reduced-density amorphous InGaZnO<sub>4</sub> (ρ = 5.53 g cm⁻³), In atom (bonded to 5 O at 2.09 to 2.19 Å), defect-free, quenched sample 3 / HSE06 on r2SCAN geometries (remark: such values missed their lab check, which had only other elements; a learned potential made the glass) / ¹¹⁵In NQCC (C_Q) -152 MHz
amorphous In-Ga oxide (In:Ga = 1:1), In atom (with a share of the trapped electrons; neighbours O at 2.12, 2.14 and 2.16 Å; H at 2.11 Å; nearest metal In at 2.83 Å; 2.11 Å from the defect) at an O vacancy holding one H (charge -1; as H on metal; the missing O was bonded to 2 In and 1 Ga; nearest metals Ga at 1.7 Å, In at 2.3 Å, In at 2.4 Å, Ga at 3.1 Å and In at 3.2 Å) / r2SCAN (remark: such values missed their lab check, which had only other elements; a learned potential made the glass; metals trap two of the electrons, and in HSE06 such forms are almost never as stable as charge +1; the sign means little, as η is near 1) / ¹¹⁵In NQCC (C_Q) 271 MHz / asymmetry parameter of the nuclear quadrupole interaction 0.97
a-In–Ga–Zn–O with cation ratio In:Ga:Zn = 3:1:2, In atom (bonded to 6 O; 3.29 Å from the defect) at interstitial H (charge -1; as H on metal; nearest metals Zn at 1.6 Å, Zn at 1.7 Å, Ga at 3.1 Å, In at 3.3 Å and In at 3.3 Å) / LAK on r2SCAN geometries (remark: such values missed their lab check, which had only other elements; a learned potential made the glass; usually not the lowest form at this charge) / ¹¹⁵In NQCC (C_Q) -201 MHz
a-In–Ga–Zn–O with cation ratio In:Ga:Zn = 4:1:1, In atom (bonded to 6 O at 2.12 to 2.26 Å), defect-free, quenched sample 3 / r2SCAN (remark: such values missed their lab check, which had only other elements; a learned potential made the glass; the sign means little, as η is near 1) / ¹¹⁵In NQCC (C_Q) 114 MHz / asymmetry parameter of the nuclear quadrupole interaction 0.91